When the (001) facet of tungstia (Pbcm) (top layer a half layer of O, then WO<sub>2</sub>, from the bulk band edges) is calculated with HSE, the E<sub>vac</sub> − E<sub>VBM</sub> is 8.62 eV. We ran HSE on the (110) surface of CuSi2P3 (Cc) (ending in Cu over P and Cu, from the bulk band edges) and found that its E<sub>vac</sub> − E<sub>VBM</sub> is 4.77 eV. We ran HSE on the (11-1) facet of Ni<sub>3</sub>Mo<sub>2</sub>O<sub>8</sub>(TeO<sub>3</sub>) (C2/m) (top layer O, then NiO, O and NiO<sub>2</sub>, from the bulk band edges) and found that its E<sub>vac</sub> − E<sub>VBM</sub> is 7.57 eV. When the (102) facet of ordered Hg<sub>0.25</sub>Cd<sub>0.75</sub>Te (I-42m) (top layer HgCd<sub>3</sub>Te<sub>4</sub>, then HgCd<sub>3</sub>Te<sub>4</sub>, from the bulk band edges) is calculated with r2SCAN+rVV10, the E<sub>vac</sub> − E<sub>VBM</sub> is 5.39 eV. When the (010) surface of NaAl5Ti2O12 (Pbam) (ending in half a plane of NaAl over O, from the bulk band edges) is calculated with r²SCAN, the E<sub>vac</sub> − E<sub>VBM</sub> is 6.11 eV. We ran HSE on the (311) facet of cubic germanium(II) telluride (Fm-3m) (top layer a half layer of Ge, then Te, from the bulk band edges) and found that its E<sub>vac</sub> − E<sub>VBM</sub> is 4.54 eV. When the (101) facet of Sr<sub>2</sub>ZrO<sub>4</sub> (Pbam) (top layer O, then O and Sr, from the bulk band edges) is calculated with r²SCAN, the E<sub>vac</sub> − E<sub>VBM</sub> is 4.62 eV. When the (110) facet of CuAlTeO<sub>6</sub> (P4<sub>2</sub>nm) (top layer 3 O, then Cu<sub>2</sub>Al<sub>2</sub>Te<sub>2</sub>O<sub>6</sub>, from the bulk band edges) is calculated with r²SCAN, the E<sub>vac</sub> − E<sub>VBM</sub> is 7.70 eV.